- OH/4H-SiC(0001) (1 OH on every top-layer Si), surface O atom (bonded to Si, and to C of the adsorbate; level with the adsorbate-free surface's top heavy atom) beside reacted CF2 (turned into CHF2 (with H from the slab, on O)), coverage 1.02 per nm²: r2SCAN ΔSCF on r2SCAN+rVV10 geometries (remark: an idealized termination; other products may be lower) O 1s core ionization energy (relative to the vacuum level of the surface with no adsorbate, calibrated using one experimental peak) 537.55 eV
- Ru(acac)2(CO)2 adsorbed on Ru(10-15) precovered with 5.9 NH per nm², 1.69 nm² cell, acac: acetylacetonate: optB88-vdW//rev-vdW-DF2 (remark: the same calculation in rev-vdW-DF2 missed its lab check on clean surfaces; an adsorbed state may be short-lived; the search may have missed a lower arrangement of the layer) E_ads − E_ads(clean surface), positive if weaker 1.15 eV
- gas-phase ligand exchange Cu(dmap)2 + Al(CH3)2Cl → Cu(dmap)Cl + Al(dmap)(CH3)2, dmap: 1-dimethylamino-2-propoxide: ωB97X-D3(BJ) length of the newly formed Cu–Cl bond in the first product 2.14 Å, Mayer bond order (MBO) of the newly formed Cu–Cl bond in the first product 0.95, net atomic charge of Cu in the first product by Hirshfeld partitioning 0.57 e, new Al–O bond length in the second product 1.76 Å, MBO of the newly formed Al–O bond in product 2 1.43, partial atomic charge of aluminum in the second product (Hirshfeld method) 0.46 e
- cubic trimolybdenum silicide [Pm-3n, #223], iron diffusion via vacancies, on Mo's site, paired with a vacancy of Mo: RPBE on r2SCAN geometries (remark: not checked against measurements; an upper bound; activation energies built on it missed their lab check) barrier to long-range 3D migration 2.15 eV, highest saddle-point energy for solute jumps, relative to the most stable solute–vacancy pair 1.53 eV
- rhombohedral indium gallium zinc oxide [R3m, #160], Ti_In defect, ordered model, charge +1, no free-carrier scattering, 1e20 defects/cm³: PBEsol (partly with r2SCAN force constants) + T-matrix and Boltzmann transport (remark: the same calculation in r2SCAN missed its lab check on dopants that give free carriers; the defect's scattering is probably a little low; the real, disordered material conducts heat much less well) mean phonon-defect scattering rate τ⁻¹ at 1.5 THz from the force-constant perturbation V_K alone 0.82 ns⁻¹, mean phonon-defect scattering rate τ⁻¹ at 2 THz from the force-constant perturbation V_K alone 6.6 ns⁻¹
- gas-phase oxygen atom transfer reaction Ir(CH2CHCH2)(CO)3 + N2O → IrO(CH2CHCH2)(CO)3 + N2: transition-state theory with Eckart tunneling on ωB97M-V//ωB97X-D3(BJ) (remark: this method missed its lab check on rates; the pair may be trapped as a complex; a far lower saddle may exist) common logarithm of the limiting high-pressure reaction probability per collision at 100 °C -28.6, common logarithm of the limiting high-pressure reaction probability per collision at 200 °C -23.3, common logarithm of the limiting high-pressure reaction probability per collision at 300 °C -19.9, common logarithm of the limiting high-pressure reaction probability per collision at 400 °C -17.4
- bare TiN(100), ordered monolayer of the carboxylic acid C13H23F3O2 (R-COOH → RCOO* + ½ H2, R = 12,12,12-trifluorododecyl), 4.48 molecules per nm², 2 per cell: rev-vdW-DF2 (remark: this kind of calculation missed its lab check; such tilts were far too large) average tail tilt angle from the surface normal 38 deg
- interstitial O near the interfaces of the HfO2/SiO2/Si(110) structure, 7.1 Å into the Si from interface 1, the upper (110) face of Si against SiO2, bonded to 2 Si at charge 0: HISS (remark: one site in one model; shallow levels aren't counted) stable charge state throughout the Si band gap 0.00 e
- model 4 of SiO2 on polar 4H-SiC surfaces, C atom (bonded to 1 C at 1.52 Å and 3 Si at 1.96 to 2.01 Å; 1.6 Å from the defect's centre; 1.3 Å into the 4H-SiC from the interface at the Si face (0001) of 4H-SiC) at a regular C-C bond with added F (charge +1; 0.2 Å into the 4H-SiC from the interface at the Si face (0001) of 4H-SiC) in a stack: r2SCAN ΔSCF on HSE06 geometries (remark: atoms' shifts narrowly missed their lab check; one small model of the interface; the passivant doesn't stay bonded at the defect; a bond of the stack has broken; the named bond stays whole, and another breaks) C 1s binding energy shift with respect to the average in the interior of defect-free 4H-SiC 1.71 eV
- hydroxylated α-Al2O3(0001) slab carrying 15.3 bridging OH groups per square nanometre, reaction O-H* + SiH3Me → O-SiH2Me* + H2 (first ligand exchange), 1.37 nm² cell: transition-state theory on rev-vdW-DF2//r2SCAN+rVV10 (remark: r2SCAN+rVV10 missed its lab check on barriers; a higher saddle may lie on the way) log10 of the reaction rate per free site (s⁻¹) from the gas phase at 1 Torr and 100 °C -10.0, log10 of the reaction rate per free site (s⁻¹) from the gas phase at 1 Torr and 200 °C -7.7, log10 of the reaction rate per free site (s⁻¹) from the gas phase at 1 Torr and 300 °C -6.2, log10 of the reaction rate per free site (s⁻¹) from the gas phase at 1 Torr and 400 °C -5.2, log10(k_f/s⁻¹) at 100 °C starting from the adsorbed pre-reaction complex -3.5, log10(k_f/s⁻¹) at 200 °C starting from the adsorbed pre-reaction complex -0.4
- bilayer of α-In2Se3-type Ga2Te3 (fourfold side up) on α-In2Se3-type Ga2Te3 (fourfold side down) in AbBcA CaBbC stacking, sites lettered from the bottom, anions in capitals: optB86b-vdW (remark: not checked against measurements; rough, as the gap is nearly or fully closed; a layer's own planes slip at some shifts, so it may keep its form only by symmetry; sensitive to the choice of valence shells) d_int (distance between the layers' facing atomic planes) 3.154 Å
- monoclinic hafnium oxide [P2_1/c, #14], Sn_Hf–Li_i pair, charge 0, spin 1/2, about C1 symmetry, nucleus: O with 2 Hf at 2.03 to 2.13 Å, 1 Sn at 2.14 Å and 1 Li at 2.22 Å, 2.14 Å from the atom with the most spin: HSE (remark: this charge is never the stable one; the sign means little, as η is near 1) nuclear quadrupole coupling constant of ¹⁷O 1.91 MHz, electric field gradient asymmetry parameter 0.96
- gaseous RuCp2, name: bis(cyclopentadienyl)ruthenium: binary-encounter-Bethe (BEB) theory on Hartree-Fock orbitals with an ωB97M-V threshold (remark: not checked against measurements) Maxwellian EII rate coefficient at kT_e = 2 eV 1.8e-15 m³/s, Maxwellian EII rate coefficient at kT_e = 3 eV 9.9e-15 m³/s
- gas-phase silylation Ti(CH3)2Cp2 + SiH4 → Ti(SiH3)(CH3)2Cp + CpH: transition-state theory with Eckart tunneling on r2SCAN-D4//ωB97X-D3(BJ) (remark: not checked against measurements; part of the path wasn't followed, so the barrier may be higher) log10(k_∞/cm³ molecule⁻¹ s⁻¹) at 100 °C -43.8, log10(k_∞/cm³ molecule⁻¹ s⁻¹) at 200 °C -37.7, log10(k_∞/cm³ molecule⁻¹ s⁻¹) at 300 °C -33.7, log10(k_∞/cm³ molecule⁻¹ s⁻¹) at 400 °C -30.8
- cubic aluminum arsenide [F-43m, #216], Mn_Al substitutional defect at a 30° Shockley partial with Al core, Burgers vector 1/6⟨112⟩, line along ⟨110⟩, glide plane (111), core structure: glide set, with its core atoms paired along the line, one defect per 16.1 Å of line: r²SCAN (remark: this method missed its lab check in Si; includes the potential of a charged line, which depends on the cell) segregation energy to the dislocation with E_F at VBM + 0.69 eV, sign chosen so that positive means attraction 0.89 eV, segregation energy to the dislocation with E_F at VBM + 1.4 eV, sign chosen so that positive means attraction 0.06 eV
- amorphous In-Ga mixed oxide with a molar In-to-Ga ratio of 1:5, Ga atom (bonded to 4 O at 1.80 to 1.88 Å) (the lower in coupling of 2 such), defect-free, quenched sample 3: r²SCAN (remark: such values missed their lab check; a learned potential made the glass) ⁷¹Ga quadrupolar coupling constant C_Q -13.3 MHz, quadrupolar asymmetry parameter η_Q 0.60